First-principles data

Ag2MgSiSeS3 (Cm) by DFT (r2SCAN) => density 4.09 g/cm³, energy above competing phases 56 meV/atom, cohesive energy 3.66 eV/atom
Dy5Ru2Bi (I4/mcm) by DFT (r2SCAN) => density 10.00 g/cm³, energy above competing phases 19 meV/atom, states at Fermi level 0.84 per eV per atom
stannite CuZn2InS4 (I-42m) by DFT (r2SCAN) => density 4.46 g/cm³, energy above competing phases 5 meV/atom, cohesive energy 3.44 eV/atom
Mg2WO5 (Cmcm) by DFT (r2SCAN) => density 5.42 g/cm³, energy above competing phases 74 meV/atom, cohesive energy 5.86 eV/atom; vs experimental value: Mg2WO5 (monoclinic): density = 5.6 g/cm³
KAg3S2 (Fd-3m) by r²SCAN+rVV10 => density 5.24 g/cm³, energy above competing phases 21 meV/atom, cohesive energy 3.24 eV/atom
PtGe2 (Pnnm) by DFT (LDA) => density 11.03 g/cm³, energy above competing phases -10 meV/atom, states at Fermi level 0.33 per eV per atom
BaZn2O3 (Cmc21) by DFT-PBEsol => density 5.94 g/cm³, energy above competing phases 8 meV/atom
PdAu4In2 (I4/mmm) by DFT (r2SCAN) => density 14.67 g/cm³, energy above competing phases 47 meV/atom, cohesive energy 3.44 eV/atom, states at Fermi level 0.28 per eV per atom
Au5ZnGa (Cmcm) by DFT (r2SCAN) => density 15.34 g/cm³, energy above competing phases 23 meV/atom, cohesive energy 3.19 eV/atom, states at Fermi level 0.27 per eV per atom
TiCoNi2 (Amm2) by DFT (r2SCAN) => density 8.13 g/cm³, energy above competing phases 33 meV/atom, cohesive energy 5.02 eV/atom, states at Fermi level 0.40 per eV per atom
CsCl-type YbRu by DFT (r2SCAN) => density 12.32 g/cm³, energy above competing phases 141 meV/atom, cohesive energy 4.20 eV/atom, states at Fermi level 1.53 per eV per atom
Pb2PtO6 (Pnnm) by DFT (r2SCAN) => density 9.39 g/cm³, energy above competing phases 18 meV/atom, cohesive energy 4.02 eV/atom